Calculated properties

According to HSE06, TiSb2O5 (P21/m) has a calculated band gap E<sub>g</sub> of 4.25 eV.

According to r2SCAN+rVV10, a (101)-oriented surface of Zn<sub>2</sub>HgSbI<sub>3</sub> (Pmm2, no. 25) (remark: perhaps lowered by a distortion) has a surface energy of 0.22 J m-2.

According to r2SCAN+rVV10, a (110)-oriented surface of ZnMg<sub>2</sub>As<sub>2</sub> (Fdd2, no. 43) has a surface energy of 0.76 J m-2.

At the r2SCAN+U level, VMg<sub>3</sub>O<sub>4</sub> (Cmmm, no. 65) shows a bulk modulus K of 172 GPa.

At the Boltzmann equation in r2SCAN+rVV10, with Bi's mass set to 121.8 level, rhombohedral Al2 Bi1 Sb1 (No. 160) (temperature: 300, mass of: Bi, mass: 121.8) shows a relative coherence contribution to the lattice thermal conductivity at room temperature (BTE, r2SCAN, one element's mass changed) of 0.16 %, a Γ<sub>4ph</sub>/Γ<sub>total</sub> of heat-carrying phonons at room temperature (r2SCAN, BTE, mass of one element changed) of 20.3 %, a phonon mean free path at 50% cumulative lattice thermal conductivity at room temperature (BTE, r2SCAN, one element's mass changed) of 277.7 nm, a κ<sub>L</sub> along a at room temperature (BTE, r2SCAN, one element's mass modified) of 36.90 W/m·K, a r2SCAN lattice thermal conductivity κ<sub>lat</sub> in the b direction at room temperature from the Boltzmann transport equation with one element's mass altered of 36.90 W/m·K and a r²SCAN Boltzmann transport lattice thermal conductivity κ<sub>lat</sub> along c at room temperature with an artificial mass for one element of 34.43 W/m·K.

At the r2SCAN+U level, V<sub>2</sub>CrAlO<sub>8</sub> (P-1, no. 2) shows a maximum on-site magnetic moment of 2.28 μ_B, a μ<sub>0M</sub> of 0.00 T and a magnetic energy difference ΔE = E<sub>other</sub> − E<sub>FM</sub> (lowest-energy other order) of -1 meV per magnetic atom.

According to AMSET (on r2SCAN's bands), Zn8TeSe7 (F-43m) has an electron mobility in the photodiode of 468.7 cm² V⁻¹ s⁻¹ and a hole drift mobility in the photodiode of 45.4 cm² V⁻¹ s⁻¹.

According to AMSET without the carriers' screening of phonons (r2SCAN's bands fitted to HSE06's, with spin-orbit coupling), TlLiTe<sub>2</sub> (I-42d, no. 122) (temperature: 600, bands: hse06, carriers: holes, doping: 19) has an AMSET thermopower at 600 K for 10¹⁹ cm⁻³ hole doping of 394 μV/K, a p-type PF_max (AMSET, 600 K) of 10.5 μW/(cm K²), an AMSET best-axis power factor S²σ at optimal hole doping at 600 K of 10.6 μW/(cm K²), a best-to-worst-axis S²σ ratio at 600 K from AMSET, at the hole concentration that maximises the best-axis S²σ of 1.0 and a peak p-type ZT at 600 K with an assumed lattice thermal conductivity of 0.44.

According to r2SCAN, a (10-12)-oriented surface of Fe<sub>6</sub>MnGe<sub>2</sub> (P-3m1, no. 164) has an E<sub>vac</sub> − E<sub>F</sub> of 3.78 eV.

According to HSE06+D3, AsTeI (R3m, no. 160) has an electronic part of the relative permittivity (ε<sub>el</sub>) of 14.62, a lowest optical phonon frequency at Γ of 78 cm^-1 and a maximum zone-center phonon frequency with LO-TO splitting of 239 cm^-1.

According to HSE06, ScSbTe<sub>2</sub>I<sub>2</sub> (C2/m, no. 12) (carriers: electrons) has a minimum direct CB1–CB2 splitting near the CBM (HSE06, up to 5 eV) of 0.32 eV and a limited density-of-states mass m<sub>d</sub> for electrons with the HSE06 hybrid functional of 0.64 m0.

At the r2SCAN+rVV10 level, MnAlSi (I4mm) shows an atomic volume of 11.8 Å³ per atom.